DFT results

initially bare CoSi2(111), ending in a Si-Co-Si trilayer, after adsorbing 12.8 N per nm², 1.10 nm² cell
functional: r2SCAN+rVV10
remark: a rebuilt layer, which a real surface needn't reach
q_Si from Bader analysis before modification, averaged over surface Si that will bond to 3 added N: 0.45 e
average Bader charge on surface Si atoms with 3 added N, after surface modification: 2.54 e
avg. Si-Co back bond length, surface before modification, intact bonds, surface Si with 3 added N: 2.275 Å
d_bb(Si–Co), mean over intact back bonds, after modification, surface Si bonded to 3 added N: 2.309 Å

β-Si₃N₄(0001) surface bearing 6.0 OH and 6.0 NH per nm², with 2.7 HCl per nm² adsorbed, periodic surface cell, 1.50 nm² in area
functional: r2SCAN+rVV10
remark: a rebuilt layer, which a real surface needn't reach; the starting surface has a lower form
q_N from Bader analysis before modification, averaged over surface N that will bond to 1 added H: -2.42 e
average Bader charge on surface N atoms with 1 added H, after surface modification: -2.03 e
avg. N-Si back bond length, surface before modification, intact bonds, surface N with 1 added H: 1.729 Å
d_bb(N–Si), mean over intact back bonds, after modification, surface N bonded to 1 added H: 1.691 Å

Rh(111) + 1.3 O/nm² (adsorbed on the bare surface), periodic surface cell, 0.75 nm² in area
functional: r2SCAN+rVV10
remark: its electronic state is in doubt; r2SCAN+rVV10's magnetism here may be an artefact
q_Rh from Bader analysis before modification, averaged over surface Rh that will bond to 1 added O: -0.05 e
average Bader charge on surface Rh atoms with 1 added O, after surface modification: 0.21 e
⟨d(Rh–Rh)⟩ of the intact back bonds before modification for surface Rh bonded to 1 of the added O atoms: 2.668 Å
final mean length of surviving Rh–Rh back bonds at surface Rh coordinated by 1 added O: 2.707 Å

GaN(0001) with F at three quarters of a monolayer relative to top Ga, after HF adsorption of 3.8 per nm², periodic surface cell, 1.05 nm² in area
functional: r2SCAN+rVV10
remark: a rebuilt layer, which a real surface needn't reach; the polar slab has an unscreened field
q_Ga from Bader analysis before modification, averaged over surface Ga that will bond to 1 added F: 1.78 e
average Bader charge on surface Ga atoms with 1 added F, after surface modification: 1.84 e
avg. length of intact Ga–F/Ga–N back bonds, before modification, surface Ga binding 1 added F: 1.965 Å
post-modification mean length of intact back-bonds to F and N at surface Ga sites with 1 added F: 2.009 Å

O adsorbed at 4.4 per nm² on H-terminated Ge(110) (one H on each top Ge), periodic surface cell, 1.36 nm² in area
functional: r2SCAN+rVV10
q_Ge from Bader analysis before modification, averaged over surface Ge that will bond to 1 added O: 0.31 e
average Bader charge on surface Ge atoms with 1 added O, after surface modification: 0.65 e
⟨d(Ge–Ge)⟩ of the intact back bonds before modification for surface Ge bonded to 1 of the added O atoms: 2.433 Å
final mean length of surviving Ge–Ge back bonds at surface Ge coordinated by 1 added O: 2.437 Å

initially unpassivated GaAs(110) with oxygen adsorbed to an areal density of 8.9 atoms/nm², periodic surface cell, 1.35 nm² in area
functional: r2SCAN+rVV10
remark: a rebuilt layer, which a real surface needn't reach
q_As from Bader analysis before modification, averaged over surface As that will bond to 3 added O: -0.63 e
average Bader charge on surface As atoms with 3 added O, after surface modification: 1.78 e

AlN(0001), with three F for every four top Al atoms, after replacing 4.0 N per nm² by 3 F each, periodic surface cell, 1.00 nm² in area
functional: r2SCAN+rVV10
remark: a rebuilt layer, which a real surface needn't reach; the polar slab has an unscreened field
q_Al from Bader analysis before modification, averaged over surface Al that will bond to 1 added F: 2.51 e
average Bader charge on surface Al atoms with 1 added F, after surface modification: 2.54 e
avg. length of intact Al–F/Al–N back bonds, before modification, surface Al binding 1 added F: 1.887 Å
post-modification mean length of intact back-bonds to F and N at surface Al sites with 1 added F: 1.875 Å

rearranged form of fluorinated α-Al2O3(1-102), with terminal F and bridging F, after replacing 0.8 O per nm² by 2 F each, periodic surface cell, 1.22 nm² in area
functional: r2SCAN+rVV10
remark: a rebuilt layer, which a real surface needn't reach
q_Al from Bader analysis before modification, averaged over surface Al that will bond to 1 added F: 2.60 e
average Bader charge on surface Al atoms with 1 added F, after surface modification: 2.62 e
avg. length of intact Al–F/Al–O back bonds, before modification, surface Al binding 1 added F: 1.877 Å
post-modification mean length of intact back-bonds to F and O at surface Al sites with 1 added F: 1.907 Å

initially unpassivated InP(110) with nitrogen adsorbed to an areal density of 2.7 atoms/nm², periodic surface cell, 1.47 nm² in area
functional: r2SCAN+rVV10
remark: a rebuilt layer, which a real surface needn't reach
q_P from Bader analysis before modification, averaged over surface P that will bond to 2 added N: -0.82 e
average Bader charge on surface P atoms with 2 added N, after surface modification: 1.86 e

fluorinated anatase TiO2(101), with 5.2 terminal F and 5.2 bridging F per nm², after adsorbing 5.2 HF per nm², periodic surface cell, 1.16 nm² in area
functional: r2SCAN+rVV10
remark: a rebuilt layer, which a real surface needn't reach
q_O from Bader analysis before modification, averaged over surface O that will bond to 1 added H: -1.18 e
average Bader charge on surface O atoms with 1 added H, after surface modification: -1.24 e
avg. O-Ti back bond length, surface before modification, intact bonds, surface O with 1 added H: 1.987 Å
d_bb(O–Ti), mean over intact back bonds, after modification, surface O bonded to 1 added H: 1.992 Å

initially clean m-WO₃(001) after O → 2 F exchange at 2.8 O sites per nm², periodic surface cell, 1.08 nm² in area
functional: r2SCAN+rVV10
q_W from Bader analysis before modification, averaged over surface W that will bond to 1 added F: 3.13 e
average Bader charge on surface W atoms with 1 added F, after surface modification: 3.22 e
avg. W-O back bond length, surface before modification, intact bonds, surface W with 1 added F: 1.918 Å
d_bb(W–O), mean over intact back bonds, after modification, surface W bonded to 1 added F: 1.906 Å

4H-SiC(0001), with one H on each top Si atom, after adsorbing 6.1 HF per nm², 0.98 nm² cell
functional: r2SCAN+rVV10
remark: a rebuilt layer, which a real surface needn't reach; on the hexagonally stacked one of this polytype's two terraces
q_Si from Bader analysis before modification, averaged over surface Si that will bond to 1 added F: 2.87 e
average Bader charge on surface Si atoms with 1 added F, after surface modification: 3.06 e
avg. Si-C back bond length, surface before modification, intact bonds, surface Si with 1 added F: 1.879 Å
d_bb(Si–C), mean over intact back bonds, after modification, surface Si bonded to 1 added F: 1.854 Å

initially bare hexagonal La₂O₃(0001) after adsorption of 0.8 HCl per nm², periodic surface cell, 1.20 nm² in area
functional: r2SCAN+rVV10
q_La from Bader analysis before modification, averaged over surface La that will bond to 1 added Cl: 2.09 e
average Bader charge on surface La atoms with 1 added Cl, after surface modification: 2.10 e
avg. La-O back bond length, surface before modification, intact bonds, surface La with 1 added Cl: 2.535 Å
d_bb(La–O), mean over intact back bonds, after modification, surface La bonded to 1 added Cl: 2.598 Å

initially bare Ag(100), after adsorbing 18.1 O per nm², 1.33 nm² cell
functional: r2SCAN+rVV10
remark: a rebuilt layer, which a real surface needn't reach; the slab may be too thin
mean Bader charge before the modification, lifted surface Ag bonded to 2 O of the added atoms: -0.02 e
mean Bader charge of lifted surface Ag bonded to 2 O from the added atoms, after modification: 0.53 e
Ag–Ag distance prior to modification, averaged over the intact back bonds of a lifted surface Ag that ends up bound to 2 added O: 2.874 Å
mean interatomic distance r(Ag–Ag) in the intact back bonds once the surface is modified, for a lifted surface Ag with 2 added O attached: 3.069 Å

Nb(110) + 19.6 O/nm² (adsorbed on the bare surface), periodic surface cell, 0.92 nm² in area
functional: r2SCAN+rVV10
remark: a rebuilt layer, which a real surface needn't reach
q_Nb from Bader analysis before modification, averaged over surface Nb that will bond to 1 added O: 0.10 e
average Bader charge on surface Nb atoms with 1 added O, after surface modification: 0.42 e
⟨d(Nb–Nb)⟩ of the intact back bonds before modification for surface Nb bonded to 1 of the added O atoms: 2.835 Å
final mean length of surviving Nb–Nb back bonds at surface Nb coordinated by 1 added O: 2.929 Å

initially clean wurtzite ZnO (10-10) with 1.5 O per nm² replaced by Br at 2 Br per O, periodic surface cell, 1.34 nm² in area
functional: r2SCAN+rVV10
remark: a rebuilt layer, which a real surface needn't reach
mean Bader charge before the modification, lifted surface Zn bonded to 2 Br of the added atoms: 1.24 e
mean Bader charge of lifted surface Zn bonded to 2 Br from the added atoms, after modification: 1.16 e

a rearranged form of bare C54-TiSi2(001), after adsorbing 23.0 O per nm², 1.57 nm² cell
functional: r2SCAN+rVV10
remark: a rebuilt layer, which a real surface needn't reach
q_Si from Bader analysis before modification, averaged over surface Si that will bond to 4 added O: -0.52 e
average Bader charge on surface Si atoms with 4 added O, after surface modification: 3.35 e

restructured low-cristobalite SiO₂(101) carrying NH₂, after uptake of 3.7 HCl nm⁻², periodic surface cell, 1.63 nm² in area
functional: r2SCAN+rVV10
remark: the surface is metastable, as it has a lower form
q_Si from Bader analysis before modification, averaged over surface Si that will bond to 1 added Cl: 3.33 e
average Bader charge on surface Si atoms with 1 added Cl, after surface modification: 3.30 e
avg. Si-O back bond length, surface before modification, intact bonds, surface Si with 1 added Cl: 1.623 Å
d_bb(Si–O), mean over intact back bonds, after modification, surface Si bonded to 1 added Cl: 1.607 Å

initially bare ZrN(100), after adsorbing 19.1 H per nm², 0.84 nm² cell
functional: r2SCAN+rVV10
remark: a rebuilt layer, which a real surface needn't reach
mean Bader charge before the modification, lifted surface N bonded to 3 H of the added atoms: -1.93 e
mean Bader charge of lifted surface N bonded to 3 H from the added atoms, after modification: -1.20 e
N–Zr bond length before modification, averaged over the intact back bonds of raised surface N bonded to 3 added H: 2.293 Å
d_avg of uncleaved nitrogen–zirconium back bonds once the surface is modified (lifted surface N carrying 3 added H): 2.342 Å

initially bare Si₀.₅Ge₀.₅(100)-p(2×2) with buckled dimers after adsorption of 13.1 Br per nm², periodic surface cell, 1.23 nm² in area
functional: r2SCAN+rVV10
remark: a rebuilt layer, which a real surface needn't reach; one random arrangement of the alloy
mean Bader charge before the modification, lifted surface Si bonded to 3 Br of the added atoms: 0.03 e
mean Bader charge of lifted surface Si bonded to 3 Br from the added atoms, after modification: 2.10 e
Si–Ge bond length before modification, averaged over the intact back bonds of raised surface Si bonded to 3 added Br: 2.449 Å
d_avg of uncleaved silicon–germanium back bonds once the surface is modified (lifted surface Si carrying 3 added Br): 2.467 Å

MgO(111) pre-hydroxylated to 13.1 bridging OH/nm², with 9.8 OH/nm² subsequently displaced by F, periodic surface cell, 0.92 nm² in area
functional: r2SCAN+rVV10
q_Mg from Bader analysis before modification, averaged over surface Mg that will bond to 2 added F: 1.75 e
average Bader charge on surface Mg atoms with 2 added F, after surface modification: 1.76 e
avg. Mg-O back bond length, surface before modification, intact bonds, surface Mg with 2 added F: 2.080 Å
d_bb(Mg–O), mean over intact back bonds, after modification, surface Mg bonded to 2 added F: 2.078 Å

(111)-oriented bixbyite-phase In₂O₃ with HCl adsorbed on its previously bare surface at an areal density of 6.8 nm⁻², periodic surface cell, 1.78 nm² in area
functional: r2SCAN+rVV10
remark: a rebuilt layer, which a real surface needn't reach
mean Bader charge before the modification, lifted surface O bonded to 1 H of the added atoms: -1.26 e
mean Bader charge of lifted surface O bonded to 1 H from the added atoms, after modification: -1.27 e
O–In bond length before modification, averaged over the intact back bonds of raised surface O bonded to 1 added H: 2.146 Å
d_avg of uncleaved oxygen–indium back bonds once the surface is modified (lifted surface O carrying 1 added H): 2.107 Å

HF-covered tetragonal SrTiO₃(001), SrO-terminated, at 0.8 HF per nm², starting from the bare surface, periodic surface cell, 1.21 nm² in area
functional: r2SCAN+rVV10
q_Sr from Bader analysis before modification, averaged over surface Sr that will bond to 1 added F: 1.61 e
average Bader charge on surface Sr atoms with 1 added F, after surface modification: 1.64 e
avg. Sr-O back bond length, surface before modification, intact bonds, surface Sr with 1 added F: 2.680 Å
d_bb(Sr–O), mean over intact back bonds, after modification, surface Sr bonded to 1 added F: 2.778 Å

HBr-treated amorphous InGaZnO₄ (bare before treatment, 12.0 HBr/nm² adsorbed), periodic surface cell, 1.16 nm² in area
functional: r2SCAN+rVV10
remark: a rebuilt layer, which a real surface needn't reach; one patch of a glass that a learned potential made
mean Bader charge before the modification, lifted surface Zn bonded to 4 Br of the added atoms: 1.28 e
mean Bader charge of lifted surface Zn bonded to 4 Br from the added atoms, after modification: 1.02 e